Computed values

[TM] BaLi2Te2 (I4/mmm): formation energy = -1.37 eV/atom
[MACE-MPA-0 (machine-learned potential)] rhombohedral C1 Sn1 Ta2 (R-3m): formation energy = -0.41 eV/atom
[SevenNet-0 (machine-learned potential)] RuPtO4 (Cmmm): formation energy = -0.77 eV/atom
[HSE06 hybrid DFT] cubic Cu1 Ta2 W1 (Fm-3m): formation energy = 0.13 eV/atom
[HSE06 hybrid DFT] orthorhombic As2 Ge1 K2 (Ibam): formation energy = -0.46 eV/atom
[MACE-MPA-0 (machine-learned potential)] hexagonal Sc2 Te1 (P6_3mc): formation energy = -0.60 eV/atom
[TM] triclinic Ga1 In3 O12 Sc4 (P-1): formation energy = -2.61 eV/atom
[DFT (PBEsol)] tetragonal As3 Be4 Cs1 (P4/mmm): formation energy = -0.25 eV/atom
[mBEEF] rhombohedral K1 Sc1 Te2 (R3m): formation energy = -1.33 eV/atom
[DFT (PBEsol)] trigonal N5 Nb2 Ta2 V1 (P3m1): formation energy = -1.31 eV/atom
[DFT-LDA] tetragonal O4 Rh1 Ta1 (I4_1md): formation energy = -2.33 eV/atom
[r2SCAN+SOC] tetragonal Al1 Ga1 Zr8 (P4/m): formation energy = -0.20 eV/atom
[DFT (PBEsol)] rhombohedral Mg1 N1 Sc2 (R-3m): formation energy = -1.07 eV/atom
[OFR2] BaSrSn2Se4 (P2/m): formation energy = -1.25 eV/atom
[HSE06 hybrid DFT] rhombohedral Mo2 V1 Zr2 (R-3m): formation energy = 0.16 eV/atom
[DFT (PBEsol)] Y2Rh4AlGa3 (Amm2): formation energy = -0.82 eV/atom
[mBEEF] HgZnSeTe (R3m): formation energy = -0.37 eV/atom
[HSE06 hybrid DFT] orthorhombic Al1 In1 P1 Sb1 (P222_1): formation energy = -0.32 eV/atom
[HSE06 hybrid DFT] TaNbMo3 (R3m): formation energy = -0.17 eV/atom
[DFT (PBEsol)] rhombohedral As1 O3 Sc1 (R3m): formation energy = -2.43 eV/atom
[DFT-LDA] cubic O3 Pb1 W1 (Pm-3m): formation energy = -1.89 eV/atom
[GAM] tetragonal B3 N2 P1 (I-4m2): formation energy = -0.17 eV/atom
[mBEEF] rhombohedral Cl6 Ge1 Na2 Sn1 (R3): formation energy = -1.45 eV/atom
[DFT (PBEsol)] Cu2GaBS4 (I-4): formation energy = -0.51 eV/atom